Computed values

DFT-r2SCAN predicts that RuIn3 (No. 136) has a net magnetic moment μ of 0.00 μB/atom. r2SCAN+rVV10 gives CoPd2Te2 (No. 72) a net magnetic moment μ of 0.00 μB/atom. r2SCAN+U predicts that Ca8La8CuCo7Nb8O48 (No. 1) has a net magnetic moment μ of 0.03 μB/atom. DFT-r2SCAN predicts that Li24Nb7VO32 (No. 160) has a net magnetic moment μ of 0.00 μB/atom. DFT-r2SCAN gives Ce2Ni12P7 (No. 174) (remark: the magnetic order is undecided) a net magnetic moment μ of 0.07 μB/atom. DFT-r2SCAN predicts that NaH (No. 225) has a net magnetic moment μ of 0.00 μB/atom. DFT-r2SCAN predicts that OI-HfO2 has a net magnetic moment μ of 0.00 μB/atom. DFT-r2SCAN gives BaSrAg3 (No. 63) a net magnetic moment μ of 0.00 μB/atom. DFT-HSE06 gives Cu3VS4 (P-43m) a net magnetic moment μ of 0.00 μB/atom. DFT-r2SCAN gives ZnInGaO4 (No. 74) a net magnetic moment μ of 0.00 μB/atom. DFT-r2SCAN gives Ba24Bi15VO64 (No. 160) a net magnetic moment μ of 0.00 μB/atom. r2SCAN+rVV10 predicts that Sr4Ta3O10 (No. 139) has a net magnetic moment μ of 0.00 μB/atom.